First-principles data

ScRu5Al4 [P4/mmm] by r2SCAN -> Sc 3d projected DOS at the Fermi level (states/eV per Sc atom) 0.37, Ru 4d projected DOS at the Fermi level (states/eV per Ru atom) 1.37, Al 3p projected DOS at the Fermi level (states/eV per Al atom) 0.22
SrAgAl2 [R3m] by r2SCAN -> Sr 4d projected DOS at the Fermi level (states/eV per Sr atom) 0.51, Ag 4d projected DOS at the Fermi level (states/eV per Ag atom) 0.044, Al 3p projected DOS at the Fermi level (states/eV per Al atom) 0.39
YScPd [Pnma] by r2SCAN -> Y 4d projected DOS at the Fermi level (states/eV per Y atom) 1.18, Sc 3d projected DOS at the Fermi level (states/eV per Sc atom) 1.18, Pd 4d projected DOS at the Fermi level (states/eV per Pd atom) 0.13
Ti3TeSe6 [P-3m1] by r2SCAN+rVV10 -> Ti 3d projected DOS at the Fermi level (states/eV per Ti atom) 0.33, Te 5s projected DOS at the Fermi level (states/eV per Te atom) 0.013, Te 5p projected DOS at the Fermi level (states/eV per Te atom) 1.40, Se 4p projected DOS at the Fermi level (states/eV per Se atom) 0.095
Ba3MgIn2 [P4/mmm] by r2SCAN -> Ba 5d projected DOS at the Fermi level (states/eV per Ba atom) 0.71, In 5s projected DOS at the Fermi level (states/eV per In atom) 0.045, In 5p projected DOS at the Fermi level (states/eV per In atom) 0.93
CrN [I4/m] by r2SCAN -> Cr 3d projected DOS at the Fermi level (states/eV per Cr atom) 0.78, N 2p projected DOS at the Fermi level (states/eV per N atom) 0.11
CrFe3 [Immm] by r2SCAN -> Cr 3d projected DOS at the Fermi level (states/eV per Cr atom) 1.03, Fe 3d projected DOS at the Fermi level (states/eV per Fe atom) 0.50
CaMn6GaGe5 [P-6m2] by r2SCAN -> Ca 3d projected DOS at the Fermi level (states/eV per Ca atom) 0.22, Mn 3d projected DOS at the Fermi level (states/eV per Mn atom) 0.58, Ga 4s projected DOS at the Fermi level (states/eV per Ga atom) 0.026, Ga 4p projected DOS at the Fermi level (states/eV per Ga atom) 0.15, Ge 4s projected DOS at the Fermi level (states/eV per Ge atom) 0.024, Ge 4p projected DOS at the Fermi level (states/eV per Ge atom) 0.23
ZrAg3In [Cmcm] by r2SCAN -> Zr 4d projected DOS at the Fermi level (states/eV per Zr atom) 0.94, Ag 4d projected DOS at the Fermi level (states/eV per Ag atom) 0.047, In 5s projected DOS at the Fermi level (states/eV per In atom) 0.015, In 5p projected DOS at the Fermi level (states/eV per In atom) 0.18
V6CrSi [Amm2] by r2SCAN -> V 3d projected DOS at the Fermi level (states/eV per V atom) 0.84, Cr 3d projected DOS at the Fermi level (states/eV per Cr atom) 0.83, Si 3p projected DOS at the Fermi level (states/eV per Si atom) 0.17
ScAuIn2 [I4/mmm] by r2SCAN -> Sc 3d projected DOS at the Fermi level (states/eV per Sc atom) 0.54, Au 5d projected DOS at the Fermi level (states/eV per Au atom) 0.065, In 5s projected DOS at the Fermi level (states/eV per In atom) 0.074, In 5p projected DOS at the Fermi level (states/eV per In atom) 0.22
Ba2Pd6CuSb [C2/m] by r2SCAN -> Ba 5d projected DOS at the Fermi level (states/eV per Ba atom) 0.17, Pd 4d projected DOS at the Fermi level (states/eV per Pd atom) 0.21, Cu 3d projected DOS at the Fermi level (states/eV per Cu atom) 0.14, Sb 5s projected DOS at the Fermi level (states/eV per Sb atom) 0.033, Sb 5p projected DOS at the Fermi level (states/eV per Sb atom) 0.65
SrMg2In3 [P63/mmc] by r2SCAN -> Sr 4d projected DOS at the Fermi level (states/eV per Sr atom) 0.55, In 5s projected DOS at the Fermi level (states/eV per In atom) 0.11, In 5p projected DOS at the Fermi level (states/eV per In atom) 0.54
Ti4Co5Ni [P4/mmm] by r2SCAN -> Ti 3d projected DOS at the Fermi level (states/eV per Ti atom) 0.52, Co 3d projected DOS at the Fermi level (states/eV per Co atom) 0.26, Ni 3d projected DOS at the Fermi level (states/eV per Ni atom) 1.03
BaRuSn4 [I4/mcm] by r2SCAN -> Ba 5d projected DOS at the Fermi level (states/eV per Ba atom) 0.23, Ru 4d projected DOS at the Fermi level (states/eV per Ru atom) 0.52, Sn 5s projected DOS at the Fermi level (states/eV per Sn atom) 0.024, Sn 5p projected DOS at the Fermi level (states/eV per Sn atom) 0.13
CaCu2Ga [R-3m] by r2SCAN -> Ca 3d projected DOS at the Fermi level (states/eV per Ca atom) 0.32, Cu 3d projected DOS at the Fermi level (states/eV per Cu atom) 0.11, Ga 4s projected DOS at the Fermi level (states/eV per Ga atom) 0.035, Ga 4p projected DOS at the Fermi level (states/eV per Ga atom) 0.66
Ba8NiAu2 [C2/m] by r2SCAN -> Ba 5d projected DOS at the Fermi level (states/eV per Ba atom) 0.92, Ni 3d projected DOS at the Fermi level (states/eV per Ni atom) 0.12, Au 5d projected DOS at the Fermi level (states/eV per Au atom) 0.033
V4MoCr3 [Pmmm] by r2SCAN -> V 3d projected DOS at the Fermi level (states/eV per V atom) 0.85, Mo 4d projected DOS at the Fermi level (states/eV per Mo atom) 0.70, Cr 3d projected DOS at the Fermi level (states/eV per Cr atom) 0.84
SrPt2Zn9 [I41/amd] by r2SCAN -> Sr 4d projected DOS at the Fermi level (states/eV per Sr atom) 1.02, Pt 5d projected DOS at the Fermi level (states/eV per Pt atom) 0.31, Zn 3d projected DOS at the Fermi level (states/eV per Zn atom) 0.010
Co5Ni5Pt2 [C2/m] by r2SCAN -> Co 3d projected DOS at the Fermi level (states/eV per Co atom) 0.62, Ni 3d projected DOS at the Fermi level (states/eV per Ni atom) 0.57, Pt 5d projected DOS at the Fermi level (states/eV per Pt atom) 0.33
TaNb12Ir3 [Pmmm] by r2SCAN -> Ta 5d projected DOS at the Fermi level (states/eV per Ta atom) 1.01, Nb 4d projected DOS at the Fermi level (states/eV per Nb atom) 0.67, Ir 5d projected DOS at the Fermi level (states/eV per Ir atom) 0.32
Ag3F5 [C2/m] by r2SCAN -> Ag 4d projected DOS at the Fermi level (states/eV per Ag atom) 0.48, F 2p projected DOS at the Fermi level (states/eV per F atom) 0.14
TiW2AlC2 [P63/mmc] by r2SCAN -> Ti 3d projected DOS at the Fermi level (states/eV per Ti atom) 0.35, W 5d projected DOS at the Fermi level (states/eV per W atom) 0.98, Al 3p projected DOS at the Fermi level (states/eV per Al atom) 0.13, C 2p projected DOS at the Fermi level (states/eV per C atom) 0.090
La2NiPd4Ga3 [P-4m2] by r2SCAN -> La 5d projected DOS at the Fermi level (states/eV per La atom) 0.77, La 4f projected DOS at the Fermi level (states/eV per La atom) 0.096, Ni 3d projected DOS at the Fermi level (states/eV per Ni atom) 0.89, Pd 4d projected DOS at the Fermi level (states/eV per Pd atom) 0.33, Ga 4s projected DOS at the Fermi level (states/eV per Ga atom) 0.069, Ga 4p projected DOS at the Fermi level (states/eV per Ga atom) 0.66